First-principles data

Crystal & System & Theory & Remark & Thermodynamic transition level ε(+1/-1) relative to the valence band maximum of amorphous Al$_2$O$_3$ [eV] \\
\hline
interstitial H atom in the vicinity of the a-Al$_2$O$_3$/a-SiO$_2$ interface & 2.5 Å into the amorphous Al2O3 from interface 2, bonded to 1 O at charge +1, bonded to 2 Al at charge -1 & HISS & one site in one model; its depth differs with its charge; the same calculation in HSE06 missed its lab check & 4.32 \\